PBEsol on r2SCAN geometries predicts that Cd at the Si position in dinickel silicide (space group Pnma) (remark: not checked against measurements) has a solution energy (against bulk Cd and bulk Si) of 2.34 eV.
ωB97M-V/SMD//B3LYP-D4 predicts that the aqueous oxidation of the Si-Ge bond of SiH(OH)2-GeH3 (a cluster model of SiGe) by H2O2 with HCl (3 further explicit waters, etchant at 1 mol/L, its parts already together, multistep oxidation) (remark: this method missed its lab check; ωB97M-V's barriers for Ge and SiGe are far above those from measured etch rates) has a Gibbs energy barrier at 25 °C (largest rise from the reactants or any minimum reached first) of 86.6 kJ/mol and a log10 of the Eyring rate per bond in s⁻¹ (25 °C, 1 mol/L of preassociated etchant) of -2.4.
DFT (PBEsol) predicts that the band of the Ge-Si stretch of SiH3 bonded to Ge (one mode per cell) at the reacting site after the step Si2H6(g) → SiH3* + SiH3* (at two bonded surface atoms (bare Si and bare Ge)) on H/Si(110) (H-capped everywhere but the reacting site) (1.3 nm² cell) (remark: the product may have lower forms; less sure, as it couples to atoms that were held) has a harmonic wavenumber of 331 cm-1.
r2SCAN on r2SCAN+rVV10 geometries predicts that intact adsorbed NH3 on a-SiO₂ with F coverage of 4.1 nm⁻² (coverage 0.69 per nm²) (remark: one small patch, and a learned potential made the glass; the surface is metastable, as it has a lower form) has a shift of the vacuum level by the adsorbate (relative to the adsorbate-free surface) of -0.82 eV.
r2SCAN meta-GGA gives Pdᵢ diffusion in tantalum mononitride (space group P6̄m2) a Bader charge of Pd (in the lowest state) of -0.80 e, a magnetic moment of Pd (in the lowest state) of 0 μB, a relaxation volume (in the lowest state) of 25.4 Å³, a shortest Pd-N distance (in the lowest state) of 2.02 Å and a shortest Pd-Ta distance (in the lowest state) of 2.39 Å.
r2SCAN ΔSCF on r2SCAN+rVV10 geometries predicts that a surface Rh atom (bonded to 9 Rh, and to Cl and Si of the adsorbate; 0.1 Å above the adsorbate-free surface's top heavy atom) beside reacted SiHCl3 (split into Cl2Si (on Rh), H (on Rh) and Cl (on Rh)) on bare Rh(111) (coverage 1.01 per nm²) (remark: its lab check passed, but had no case like this; other products may be lower) has a core-level Rh 3d5/2 binding energy (from the Fermi level, calibrated to one measured line) of 306.96 eV, a core-level Rh 3d5/2 binding-energy shift (relative to the substrate's own line) of -0.26 eV, an initial-state part of the Rh 3d5/2 shift (relative to the substrate's own line) of -0.34 eV and a final-state (screening) part of the Rh 3d5/2 shift (relative to the substrate's own line) of 0.08 eV.
RPBE//rev-vdW-DF2 predicts that the reaction Al(CH3CH(CH2)CH3)(EtCp)* → Al(EtCp)* + CH3CH(CH2)CH3* on Al-terminated RuAl(100) (remark: this method puts whole depositions too far uphill) has a reaction energy (each species adsorbed separately) of -0.06 eV.
r2SCAN-D4//ωB97X-D3(BJ) predicts that Ta(CH₃)₃Cl₂ + PH₃ → Ta(CH₃)₃(PH₂)Cl + HCl (gas-phase protonolysis) (remark: the same calculation in ωB97M-V missed its lab check on transition metals' reaction enthalpies) has a reaction enthalpy at 298 K of 147.7 kJ/mol.
r2SCAN meta-GGA predicts that tetragonal (P42/nmc) HfO2 with Mg on 3.12% of the cation sites and Mo on 3.12% of the cation sites (stress-free, one quasi-random Hf30MgMoO64 cell) (remark: the same calculation in r2SCAN+rVV10 missed its lab check) has an energy relative to the polar Pca21 phase of 51.7 meV per formula unit.
RPBE gives Nb/TaC(100) (single adatom, bare surface) (remark: the same calculation in r2SCAN+rVV10 missed its lab check on barriers) a hopping diffusion barrier in the easiest direction of 0.214 eV.
DD-PBE0 on HSE06 geometries gives Nb on Zr's site next to interstitial O in monoclinic ZrO2 (space group P21/c) (charge 0, spin 1/2, about C1 symmetry, nucleus: Zr with 8 O at 2.05 to 2.38 Å, 2.19 Å from the atom with the most spin) (remark: this charge is never the stable one) a quadrupole coupling eQVzz/h of ⁹¹Zr of 21.7 MHz and a net spin on the atom (in its Voronoi cell) of -0.014 electrons.
r2SCAN meta-GGA predicts that a P interstitial defect in titanium disilicide (space group Cmcm) (most stable site, P takes a site of Si and pushes that atom out, P next to 2 Si and 6 Ti, host Si displaced off the lattice sites) has a vibrational energy ħω of P in the fixed host (lowest of three modes) of 32 meV, a vibrational energy ħω of P in the fixed host (middle of three modes) of 35 meV and a vibrational energy ħω of P in the fixed host (highest of three modes) of 40 meV.
LAK on r2SCAN geometries predicts that heavily gallium-doped InP (F-43m, 1.2×10²¹ dopant atoms/cm³ on 6.25% of the indium sites) (periodic array of neutral dopants, at the undoped r2SCAN+rVV10 lattice, no spin-orbit coupling) (remark: the same calculation in HSE06 missed its lab check) has a calculated change in the band gap on doping (between the host-like band edges) of -0.047 eV.
r2SCAN ΔSCF gives a H interstitial defect paired with Zr at the La position in hexagonal lanthana (space group P3̄m1) (charge 0, on the O site with 4 La at 2.37 to 2.45 Å, atom: O with 1 Zr at 2.20 Å and 5 La at 2.62 to 3.24 Å, 2.2 Å from the defect) (remark: such values missed their lab check) a core-level O 1s binding-energy shift (relative to the same site in the perfect crystal) of 0.44 eV, a core-level O 1s binding-energy shift (relative to the mean over O's sites in the perfect crystal) of 0.18 eV, an initial-state part of the O 1s shift (relative to the same site in the perfect crystal) of 0.34 eV and a final-state (screening) part of the O 1s shift (relative to the same site in the perfect crystal) of 0.10 eV.
r2SCAN+rVV10 gives the reaction O-H* + ZrCp(NMe2)3 → O-Zr(C5H5)(NMe2)2* + HNMe2 (first ligand exchange) on hydroxylated monoclinic HfO₂(1̄11) with 2.3 terminal OH, 2.3 bridging OH and 2.3 H₂O per nm² (1.31 nm² cell) a Bader charge of the reacting H atom at the transition state of 0.63 e, a Bader charge of the reacting Zr atom at the transition state of 2.31 e and a Bader charge of the reacting N atom at the transition state of -1.25 e.
RPBE//r2SCAN+rVV10 predicts that the β-Si₃N₄(101̄0) surface with NH₂ and NH densities of 4.5 and 4.5 per nm², after 6.0 HCl per nm² were adsorbed (1.32 nm² cell) has a shift of the vacuum level from the unmodified surface (against the potential deep in the slab) of 1.16 eV.